Computed values

Ga2AlN3 (P3m1), +2% biaxial (0001) strain at constant perpendicular cell length by HSE → mean distance to the nearest neighbour 1.940 Å, shortest distance from Al to its first shell of neighbours 1.905 Å, longest distance from Al to its first shell of neighbours 1.942 Å
BaPbHf2O6 (Pmm2), +4.5% [001]/[010] shear strain by GGA-PBEsol → mean distance to the nearest neighbour 2.170 Å, shortest distance from O to its first shell of neighbours 2.014 Å, longest distance from O to its first shell of neighbours 2.136 Å